Calculations on Cl6 Fe1 Sc1 [R3] with LDA yield a G_H of 12.38 GPa, a Young's modulus E in the Hill approximation of 31.30 GPa, an elastic stiffness constant C11 of 50.92 GPa, an elastic stiffness constant C12 of 18.54 GPa, an elastic stiffness constant C13 of 7.96 GPa and an elastic stiffness constant C33 of 34.65 GPa.